Computed values

formula & space group & system & method & remark & result \\
\hline
amorphous Ta$_2$O$_5$ network & - & one Ar atom, single-cell bottleneck in a ring containing 5 tantalum and 5 oxygen atoms, center-to-nearest-atom distance 0.56 Å in the pristine glass, closest approach 2.55 Å between Ar and O, evaluated at the transition state & r2SCAN+rVV10 & a learned potential made the glass; bonds of the glass change & net charge on the Ar atom by Bader partitioning -0.01 e; largest single-atom displacement of the glass network 2.32 angstrom; strain energy E$_{strain}$ of the host glass 1.51 eV; residual strain energy after gas removal 0.52 eV \\
a-SiO$_2$ with a low mass density & - & one Ar atom, single-cell bottleneck in a ring containing 8 silicon and 8 oxygen atoms, center-to-nearest-atom distance 2.36 Å in the pristine glass, closest approach 2.73 Å between Ar and O, evaluated at the transition state & r2SCAN+rVV10 & the glass is a bond-switching model & net charge on the Ar atom by Bader partitioning 0.00 e; largest single-atom displacement of the glass network 0.41 angstrom; strain energy E$_{strain}$ of the host glass 0.34 eV \\
organosilicate glass (SiCOH) with CH3/Si = 2/3 (Si$_{27}$C$_{18}$O$_{45}$H$_{54}$ model) & - & one Ar atom, most favorable site in one cell, center to nearest glass atom 3.14 Å before insertion, shortest contact after insertion 3.19 Å for Ar–H, no thermal motion & r2SCAN+rVV10 & the glass is a bond-switching model & net charge on the Ar atom by Bader partitioning 0.00 e; largest single-atom displacement of the glass network 0.08 angstrom; strain energy E$_{strain}$ of the host glass 0.00 eV \\
hydrogenated amorphous silicon carbon nitride (SiCN:H) with 39 at.% H (model composition Si$_{36}$N$_{22}$C$_{28}$H$_{54}$) & - & one Ar atom, at the saddle point in the ring of 13 Si, 10 C and 3 N atoms forming one cell's bottleneck, centered 1.73 Å from the closest atom of the undeformed glass, with a closest contact of 2.40 Å between Ar and H & r2SCAN+rVV10 & the glass is a bond-switching model; the top is approximate, as no saddle converged & net charge on the Ar atom by Bader partitioning -0.02 e; largest single-atom displacement of the glass network 2.64 angstrom; strain energy E$_{strain}$ of the host glass 0.37 eV \\
borophosphosilicate glass with a 3:2:14 molar ratio of boron to phosphorus to silicon (model composition Si$_{28}$B$_6$P$_4$O$_{75}$) & - & one Ar atom, most favorable site in one cell, center to nearest glass atom 3.11 Å before insertion, shortest contact after insertion 3.14 Å for Ar–O, no thermal motion & r2SCAN+rVV10 & the glass is a bond-switching model & net charge on the Ar atom by Bader partitioning 0.00 e; largest single-atom displacement of the glass network 0.06 angstrom; strain energy E$_{strain}$ of the host glass 0.01 eV \\
amorphous GeS$_2$ network & - & one Ar atom, most favorable site in one cell, center to nearest glass atom 3.01 Å before insertion, shortest contact after insertion 3.46 Å for Ar–S, no thermal motion & r2SCAN+rVV10 & a learned potential made the glass & net charge on the Ar atom by Bader partitioning -0.03 e; largest single-atom displacement of the glass network 0.48 angstrom; strain energy E$_{strain}$ of the host glass 0.08 eV \\
amorphous AlN & - & one Ar atom, at one cell's lowest site, centred 0.78 Å from the nearest atom of the undisturbed glass, closest contact Ar to Al 2.52 Å, at rest & r2SCAN+rVV10 & a learned potential made the glass; bonds of the glass change & net charge on the Ar atom by Bader partitioning -0.14 e; largest single-atom displacement of the glass network 2.04 angstrom; strain energy E$_{strain}$ of the host glass 1.53 eV; residual strain energy after gas removal 1.23 eV \\
amorphous Si$_4$O$_5$N$_2$ network & - & one Ar atom, most favorable site in one cell, center to nearest glass atom 2.71 Å before insertion, shortest contact after insertion 2.85 Å for Ar–O, no thermal motion & r2SCAN+rVV10 & a learned potential made the glass & net charge on the Ar atom by Bader partitioning 0.00 e; largest single-atom displacement of the glass network 0.15 angstrom; strain energy E$_{strain}$ of the host glass 0.05 eV \\
amorphous Nb$_2$O$_5$ network & - & one Ar atom, most favorable site in one cell, center to nearest glass atom 2.73 Å before insertion, shortest contact after insertion 2.88 Å for Ar–O, no thermal motion & r2SCAN+rVV10 & a learned potential made the glass & net charge on the Ar atom by Bader partitioning 0.00 e; largest single-atom displacement of the glass network 0.18 angstrom; strain energy E$_{strain}$ of the host glass 0.07 eV \\
amorphous Al2SiO5 & - & one Ar atom, at one cell's bottleneck, in a ring of 5 Al, 2 Si and 7 O atoms, centred 1.48 Å from the nearest atom of the undisturbed glass, closest contact Ar to O 2.46 Å, at the transition state & r2SCAN+rVV10 & a learned potential made the glass; bonds of the glass change & net charge on the Ar atom by Bader partitioning -0.03 e; largest single-atom displacement of the glass network 1.02 angstrom; strain energy E$_{strain}$ of the host glass 1.36 eV \\
a-SiOₓ (x = 1.75, Si$_{40}$O$_{70}$ model) & - & one Ar atom, most favorable site in one cell, center to nearest glass atom 3.25 Å before insertion, shortest contact after insertion 3.28 Å for Ar–O, no thermal motion & r2SCAN+rVV10 & the glass is a bond-switching model & net charge on the Ar atom by Bader partitioning 0.00 e; largest single-atom displacement of the glass network 0.04 angstrom; strain energy E$_{strain}$ of the host glass 0.00 eV \\
amorphous HfSiO$_4$ network & - & one Ar atom, transition state at the bottleneck of one cell, in a ring of 3 Hf, 2 Si and 5 O atoms, centered 2.04 Å from the nearest atom of the unperturbed glass, shortest contact Ar–O 2.58 Å & r2SCAN+rVV10 & a learned potential made the glass & net charge on the Ar atom by Bader partitioning -0.01 e; largest single-atom displacement of the glass network 0.60 angstrom; strain energy E$_{strain}$ of the host glass 0.88 eV \\
sp²-bonded amorphous BN & - & one Ar atom, TS for passage through one cell's bottleneck, a ring of 6 B and 6 N, centre 1.79 Å from the closest atom of the undisturbed matrix, closest approach of Ar to B 2.42 Å & r2SCAN+rVV10 & the glass is a bond-switching model & net charge on the Ar atom by Bader partitioning -0.04 e; largest single-atom displacement of the glass network 0.69 angstrom; strain energy E$_{strain}$ of the host glass 1.44 eV \\
Mo (molybdenum) & Im-3m & argon in an interstitial position, most favorable position, Ar 4-fold coordinated by Mo & r²SCAN & - & QTAIM atomic charge q(Ar) -0.52 e; Bader atomic volume of argon 12.0 Å3 \\
amorphous Al$_3$O$_3$N network & - & one Ar atom, at one cell's bottleneck, in a ring of 5 Al, 1 N and 4 O atoms, centred 0.71 Å from the nearest atom of the undisturbed glass, closest contact Ar to Al 2.36 Å, at the transition state & r2SCAN+rVV10 & a learned potential made the glass; bonds of the glass change; one of the path's saddles is unconfirmed, so the barrier may be too low & net charge on the Ar atom by Bader partitioning -0.08 e; largest single-atom displacement of the glass network 2.04 angstrom; strain energy E$_{strain}$ of the host glass 3.00 eV \\
Si (silicon) & Fd-3m & argon interstitial at a coherent twin boundary (CTB) lying on (111), charge state 0 & r2SCAN (VASP) & - & Bader charge of Ar at the lowest-energy site in the fault -0.2 e; minimum Ar–Si separation for the most stable site within the fault 2.663 angstrom; Q$_{Bader}$(Ar), far from the fault -0.2 e; d$_{min}$(Ar–Si) far from the fault 2.544 angstrom; V$_{rel}$ (far from the fault) 25.0 Å3 \\